Computed values

Within PBEsol ΔSCF on r²SCAN+rVV10 geometries, a surface Al atom (bonded to 5 O, and to O of the adsorbate; 1.9 Å below the adsorbate-free surface's top heavy atom) beside intact adsorbed EtCOOH on amorphous Al2O3 with 7.2 OH per nm² (coverage 0.90 per nm²) (remark: one small patch, and a learned potential made the glass; the surface is metastable, as it has a lower form; its calibration, in a metal, may not carry over) is found to have a core-level Al 2p3/2 binding energy (from the vacuum level of the adsorbate-free surface, calibrated to one measured line) of 79.58 eV.